| formula | space group | functional | remark | hole effective mass (harmonic mean over directions) [m_0] |
|---|---|---|---|---|
| AlScGa4In2O12 | P1, triclinic | PBEsol | doubtful | 3.687 |
| SnZn2GeO6 | Ima2, orthorhombic | PBE | - | 2.180 |